- N–O bond cleavage in adsorbed NO on Rh(211), leaving N* and O*: rev-vdW-DF2 N–O distance in the transition state, breaking bond 1.64 Å, modulus of the imaginary harmonic frequency of the transition structure on a rigid slab 477 cm⁻¹, Q_ads^TS (Bader, net) -1.04 e, zero-point vibrational energy correction to the forward reaction barrier -0.05 eV
- amorphous InGaZnO4 (cooled at 270 K/ps), Ga atom (bonded to 4 O; 3.45 Å from the defect) at an O vacancy holding two H (charge +2; as one H on metal and a hydroxyl; the missing O was bonded to 2 Ga and 1 Zn; nearest metals Ga at 1.8 Å, Zn at 1.9 Å, Ga at 2.4 Å, In at 2.8 Å and Zn at 3.6 Å): HSE06 on r2SCAN geometries (remark: such values missed their lab check; a learned potential made the glass; includes a lasting rearrangement of the glass) C_Q(⁷¹Ga) -24.2 MHz
- gas-phase dissociation SnCl2(OtBu)⁺ → SnCl(OtBu) + Cl⁺: ωB97M-V//ωB97X-D3(BJ) (remark: not checked against measurements; the ion is at best metastable) 0 K dissociation energy 6.84 eV
- 4H-SiC (P63mc) with Bi on 2.08% of the C sites (1.0×10²¹ cm⁻³), periodic array of neutral dopants, site beside 4 Si (hexagonal), at the undoped r2SCAN lattice, site symmetry 3m, no spin-orbit coupling: DFT-r2SCAN (remark: not checked against measurements; another form is close in energy, and other methods may prefer it; the valence band edge is ill-defined) doping-induced shift of the lowest sublevel of the split valence band edge -0.297 eV, share of the valence-band-edge spectral weight in the lowest split level 48 %, ΔE on doping of the 2nd-lowest split VBM level 0.409 eV, spectral weight carried by the second-lowest component of the split valence band maximum 45 %
- freestanding Hf0.5Zr0.5O2 membrane with (100) faces and 5 cation layers, derived from the polar oIII polymorph (Pca2_1), P ∥ c, alternating Hf/Zr planes, unpassivated: r2SCAN+rVV10 (remark: not checked against measurements) ⟨d_M–O⟩ for μ_2-O at the positive polar surface 2.02 Å, avg. Bader charge of O (CN = 2, +P surface) -1.27 e, ⟨d_M–O⟩ for μ_3-O at the positive polar surface 2.09 Å, avg. Bader charge of O (CN = 3, +P surface) -1.31 e, ⟨d_M–O⟩ for μ_4-O at the positive polar surface 2.24 Å, avg. Bader charge of O (CN = 4, +P surface) -1.34 e
- conversion of adsorbed CH2C(O)CHC(C)O and adsorbed oxygen into adsorbed CHC(O)CHC(C)O and adsorbed OH on Mo(111): rev-vdW-DF2 C–H distance in the transition state, breaking bond 1.45 Å, r(H···O) of the newly forming bond in the transition structure 1.22 Å, modulus of the imaginary harmonic frequency of the transition structure on a rigid slab 1364 cm⁻¹, Q_ads^TS (Bader, net) -3.49 e, zero-point vibrational energy correction to the forward reaction barrier -0.15 eV
- gaseous [ZnBr2]2, name: zinc dibromide dimer: ωB97M-V without VV10//ωB97X-D3(BJ) (remark: not checked against measurements) orientationally averaged static electronic polarizability 20.0 Å^3
- the gas-phase dissociative electron attachment e⁻ + Ru(allyl)I → RuI + allyl⁻: r2SCAN-D4//ωB97X-D3(BJ) (remark: not checked against measurements) thermochemical threshold at 0 K 2.87 eV
- otherwise clean Si(001)-2×1, with its top layer of Ge, reaction SiCl2* → SiCl* + Cl* (decomposition of an adsorbed fragment; the group's Cl moves to a surface Ge atom that is bonded to its site) bridging neighbouring atoms of two dimers in one row (Ge and Ge), 2.36 nm² cell: r2SCAN+rVV10 (remark: not checked against measurements; the reference surface relaxed to a lower form) ΔE_rxn 0.07 eV
- (101)-oriented α-cristobalite SiO2 with a single-silanol surface concentration of 4.9 × 10¹⁴ cm⁻², Si atom (in a molecule with no bond to the surface; bonded to 3 H and N) of intact adsorbed SiH3(NiPr2), at a coverage of 0.61/nm²: r2SCAN ΔSCF on r2SCAN+rVV10 geometries (remark: its lab check passed, but had no case like this) Si 2p3/2 core ionization energy (relative to the vacuum level of the surface with no adsorbate, calibrated using one experimental peak) 106.74 eV, silicon 2p3/2 core-electron binding energy shift (ΔCEBE) from the same level in the substrate -1.90 eV, Si 2p3/2 core-level shift excluding final-state screening, relative to the same line of the substrate -1.59 eV, screening component of the substrate-referenced silicon 2p3/2 binding-energy shift -0.31 eV
- the gas-phase dissociative ionization e⁻ + Me2SO → CH3S(O)CH2⁺ (rearranged) + H + 2 e⁻, parent molecule: dimethyl sulfoxide: CCSD(T)//ωB97X-D3(BJ) (remark: not checked against measurements) thermochemical threshold at 0 K 11.53 eV
- third transition state in the aqueous cleavage of the Si-C bond of Si(OH)3-C≡CH (a cluster model of a low-k film, as made or after a plasma) by HF2⁻, 3 further explicit waters, etchant at 1 mol/L, associative path; at this point: 2 H transfers: B3LYP-D4/C-PCM r(Si–C_leaving) 3.733 Å, magnitude of the imaginary wavenumber 239 cm⁻¹